Calculated properties

Calculations on gaseous BCl2(NEt2) (name: dichloro(diethylamino)borane) with G0W0@ωB97X-D3(BJ)//ωB97X-D3(BJ) yield a binding energy of occupied level 13 (counted from the highest, with levels of like energy grouped) of 16.1 eV, a binding energy of occupied level 14 (counted from the highest, with levels of like energy grouped) of 16.7 eV and a binding energy of occupied level 15 (counted from the highest, with levels of like energy grouped) of 17.6 eV.
Calculations on an O atom (bonded to 1 In and 3 Zn; 3.82 Å from the defect) at interstitial H (charge -1; as a hydroxyl; nearest metals Zn at 2.4 Å, Zn at 2.4 Å, In at 2.6 Å, Zn at 2.7 Å and In at 2.9 Å) in amorphous oxide of In and Zn in the atomic ratio 1:5 with HSE06 on r2SCAN geometries (remark: such values missed their lab check; a learned potential made the glass; it may ionize in a larger cell; metals trap two of the electrons, and in HSE06 such forms are almost never as stable as charge +1) yield a quadrupole coupling C_Q of ¹⁷O of -2.22 MHz.